DFT results

TiTaPt2Al4 (Pmm2) was studied in r2SCAN+D3(BJ)-ATM, where its density of states within about 0.4 eV of the Fermi level equals 0.592 states/eV per atom.
Within PBEsol, a neutral vacancy on the Y sublattice (V_Y) in Y₂Sc₂CSb₂ (I4/mmm) (35-atom supercell) is found to have a density of states within about 0.4 eV of the Fermi level of 0.632 states/eV per atom.
the (010) CaAgGe₂ surface (P2₁/m) (4.2 Å thin film) was studied in HISS (remark: doubtful: it includes the strain energy of another functional's geometry), where its surface energy equals 0.85 J/m2.
Within r²SCAN, the (100) Ca₂Pd₂Ga surface (C2/c) (9.5 Å thin film) is found to have a surface energy of 0.97 J/m2.
A neutral vacancy on the Zn sublattice (V_Zn) (next to 2 Ni and 8 Zn) in YNiZn₁₁ (P1̄) (26-atom supercell, elemental reference states) was studied in PET-OMat-S (machine-learned potential), where its defect formation energy equals 0.97 eV.
Within r²SCAN, Ca₂Cu₄Ga₃Si (P4̄m2) is found to have a lattice constant a of 4.130 Å and a lattice constant c of 10.01 Å.
Within HSE06, NiIn₆Bi₂ (P6̄2m) is found to have a calculated band gap of 0.00 eV.
the (101) La₂SbO₂ surface (I4/mmm) (11.5 Å thin film) was studied in r²SCAN (remark: doubtful), where its work function equals 1.95 eV.